DFT results

Task: estimate the rev-vdW-DF2 result for N$_{2}$H$_{4}$ on Rh(111).
Answer: shortest bond from adsorbate N to surface Rh 2.13 Å, N-H bond length within the adsorbate 1.03 Å and N-N bond length within the adsorbate 1.48 Å

Task: estimate the scalar-relativistic PBE0 result for an isolated pair of neutral N and O atoms (lowest electronic state found, head-on collision, by centre-of-mass energy) (remark: not checked against measurements).
Answer: distance of closest approach (at 1000 eV) 0.2326 Å and distance of closest approach (at 3000 eV) 0.1281 Å

Task: estimate the DFT-r2SCAN result for one impact of a neutral 56 eV Ar atom on graphite(0001) surface (incident along the normal, on a line that passes 0.70 Å from C at the top and 0.72 Å from C at the top, slab at 0 K, at the moment of the greatest force on the projectile) (remark: not checked against measurements; one trajectory, not a mean).
Answer: potential energy (relative to the slab at rest and the projectile far away) 24.68 eV

Q: What does harmonic transition-state theory on optB88-vdW//rev-vdW-DF2 give for the decomposition of surface-bound CH$_{2}$CH to surface-bound CH$_{2}$ and CH on silicon-terminated tetragonal WSi$_{2}$(112) (remark: the same calculation in rev-vdW-DF2 missed its lab check on barriers; the surface itself rearranges)?
A: The log10 of the forward rate constant in s⁻¹ (200 °C) is 4.3, the log10 of the forward rate constant in s⁻¹ (300 °C) is 5.9, the log10 of the forward rate constant in s⁻¹ (400 °C) is 7.0 and the log10 of the backward rate constant in s⁻¹ (300 °C, per site at unit coverages) is 2.4.